Computed values

Q: What does r²SCAN+rVV10 give for the band of the O-H stretch of OH bonded to Hf (one mode per cell) at the reacting site after the step O-H* + O-Hf(OH)3* → (O)2Hf(OH)2* + H2O (earlier: HfCl4 binds at O-H and loses Cl as HCl, then H2O replaces the grafted group's Cl with OH, releasing HCl (three times)) on OH-covered monoclinic HfO2(-111) (2.3 terminal OH nm⁻², 2.3 bridging OH nm⁻²) (supercell cross-section 1.3 nm²) (remark: the product may have lower forms)?
A: The mean length of the stretching bonds is 0.954 Å and the Cartesian force constant between the bond's two atoms (along the bond) is 53.2 eV/Å².